Calculated properties

| compound | system | functional | remark | result |
|---|---|---|---|---|
| pristine rutile GeO₂(110) | etch step CHF3(g) → CHF2 (on 1 O) + F (on 1 Ge) (CHF3 breaking its C-F bond), 1.07 nm² cell | transition-state theory on rev-vdW-DF2//r2SCAN+rVV10 | not checked against measurements; a lower path may exist; sensitive to the slab's thickness | log10 of the rate of crossing the barrier in s⁻¹ (from the gas at 1 Torr, per free site, 25 °C) -10.1; log10 of the rate of crossing the barrier in s⁻¹ (from the gas at 1 Torr, per free site, 250 °C) -5.3; log10 of the rate of crossing the barrier in s⁻¹ (from the gas at 1 Torr, per free site, 600 °C) -2.5; log10 of the rate constant of crossing the barrier in s⁻¹ (from the adsorbed state, 25 °C) -6.4; log10 of the rate constant of crossing the barrier in s⁻¹ (from the adsorbed state, 250 °C) 1.5; log10 of the rate constant of crossing the barrier in s⁻¹ (from the adsorbed state, 600 °C) 5.7 |
| m-HfO₂ | (Ba_Hf + V_O) complex, charge -3, spin 1/2, on the O site with 3 Hf at a mean 2.08 Å, about C1 symmetry, nucleus: O with 4 Hf at 2.11 to 2.41 Å, 2.41 Å from the atom with the most spin | HSE06 | - | net p spin on the atom (in its PAW sphere) 0.004 electrons |
| amorphous In-Ga-Zn oxide (In:Ga:Zn = 3:2:1) | H atom (of a hydroxyl; nearest O at 0.985 and 1.85 Å; its O has Zn at 2.03 Å (which has 3 O), In at 2.23 Å (6 O)) at interstitial H (charge +1; as a hydroxyl; nearest metals Zn at 2.4 Å, In at 2.6 Å, Zn at 2.8 Å, Ga at 3.2 Å and Ga at 3.4 Å) | HSE06 on r2SCAN geometries | such values missed their lab check, which had only other elements; a learned potential made the glass | quadrupole coupling C_Q of ²H 0.241 MHz; field-gradient asymmetry η 0.08 |
| OH-terminated anatase TiO₂(001) with 4.7 terminal OH groups per nm² | reaction OH* + phenol → OPh* + H2O (surface group's replacement), 1.28 nm² cell | HSE06-D3(BJ)//r2SCAN+rVV10 | not checked against measurements | adsorption energy before reaction (negative if bound) -1.04 eV; reaction energy (from the separated reactants to the separated products) -0.29 eV; reaction energy (from the separated reactants to the adsorbed products, before desorption) -0.50 eV; desorption energy of the gaseous product 0.21 eV |